Computed values

When the reaction SiH3(g) + H* → SiH4(g) (abstraction by a radical) at a surface Si atom on H-covered Si(110) (1.25 nm² cell) is calculated with HSE06-D3(BJ)//r2SCAN+rVV10 (remark: not checked against measurements), the reaction energy ΔE, separated reactants → separated products is -0.55 eV, the ΔE$_{rxn}$ from the separated reactants to the adsorbed products, prior to desorption is -0.78 eV and the ΔE$_{des}$ of the gaseous product is 0.23 eV.

We ran r2SCAN+rVV10 on the reaction N-[C4H8O]* + RuCp2 → N-Ru(C5H5)* + [C4H8O]C5H5* (RuCp2 = bis(cyclopentadienyl)ruthenium) at a full inhibitor layer of butanal (bound by butanal → C4H8O*; 0.9 per nm²) on amorphous Si$_{3}$N$_{4}$, surface groups: 4.3 NH$_{2}$/nm² + 4.3 NH/nm² (1.16 nm² supercell) (remark: not checked against measurements; its edge-sharing tetrahedra may be unusually reactive; one patch of a glass that a learned potential made; the slab has a lower form) and found that its reaction energy before product desorption, relative to the separated reactants is 1.74 eV.